DFT results

1. alpha-titanium monoxide(100) slab, 9.7 Å film: GGA-PBEsol surface energy 2.50 J/m²